Calculated properties

When thermal ALD of CuAl2 on Al/Cu-terminated θ-CuAl2(101) from Cu(acac)2, then Al(C2H5)3 (doses: 10 Pa for 2 s then 100 Pa for 10 s, with 5 s purges, acac: acetylacetonate) is calculated with a mean-field microkinetic model on optB88-vdW//rev-vdW-DF2 (worse than guessing on published processes) (remark: this model missed its lab check; growth from the precursor alone may be false; the precursor already loosens a ligand as it lands; the model has no sink for the precursor's carbon, so any that stays limits growth; saturation is unsure, as dense layers rebuild the surface; growth, off the film's composition, with solid C favoured; the co-reactant alone keeps depositing its own metal; not yet steady), the net Al growth per cycle (400 °C) is 0.046 atoms/nm² and the net Cu growth per cycle (400 °C) is 0.49 atoms/nm².

We ran a mean-field microkinetic model on rev-vdW-DF2 (worse than guessing on published processes) on thermal ALD of RuAl on Al/Ru-terminated RuAl(110) from Ru(C6H6)(chd), then AlH3(N(CH3)3) (doses: 10 Pa for 2 s then 100 Pa for 10 s, with 5 s purges, chd: 1,3-cyclohexadiene) (remark: this model missed its lab check; the model has no sink for the precursor's carbon, so any that stays limits growth; the cycles deposit an excess of the co-reactant's metal, with solid Al4C3 favoured; the co-reactant alone keeps depositing its own metal) and found that its net Al growth per cycle (100 °C) is 3.4e+06 atoms/nm² and its net Ru growth per cycle (100 °C) is 0.00 atoms/nm².